Simulation summary

1. trigonal lithium monophosphide (LiP) (No. 154): DD-r2SCANH Eg^dir − Eg (DD-r2SCANH) 0.58 eV